Calculated properties

r²SCAN predicts that orthorhombic Ti₆ZnAl₅ (space group Cmmm) has a bulk modulus of 114 GPa.
r²SCAN predicts that tetragonal Pd₅ZnS (space group P4/mmm) has a bulk modulus of 163 GPa.
r²SCAN predicts that cubic FePd₆Bi (space group Fm3̄m) has a bulk modulus of 163 GPa.
r²SCAN gives monoclinic Ba₂RhAu (space group P2₁/m) a bulk modulus of 33 GPa.
r²SCAN predicts that trigonal ZrTiCr₄ (space group P3̄m1) has a bulk modulus of 120 GPa.
r2SCAN+rVV10 gives monoclinic C₁₀H₁₀N₄O₂ (space group C2/c) a bulk modulus of 13 GPa.
r²SCAN predicts that monoclinic Mg(ClO₄)₂ (space group P2₁/c) has a bulk modulus of 35 GPa.
r²SCAN gives rhombohedral Ni₄As₃SeS₄ (space group R3) a bulk modulus of 100 GPa.
r²SCAN predicts that hexagonal La₂Pd₆P₃ (space group P6̄2m) has a bulk modulus of 129 GPa.
r²SCAN gives TiNbMoCo (space group F-43m) a bulk modulus of 186 GPa.
r²SCAN gives trigonal Cs₂SeF₆ (space group P3̄m1) a bulk modulus of 24 GPa.
r²SCAN predicts that tetragonal LaRhAsF (space group P4/nmm) has a bulk modulus of 120 GPa.
r²SCAN gives orthorhombic MnPd₅In₂ (space group Fmmm) a bulk modulus of 145 GPa.
r2SCAN+rVV10 gives rhombohedral Y₂BiSb (space group R3̄m) a bulk modulus of 63 GPa.
r²SCAN predicts that Sc6NiGe2 (space group P-62m) has a bulk modulus of 84 GPa.
r2SCAN+rVV10 gives BaNi (space group P63/mmc) a bulk modulus of 21 GPa.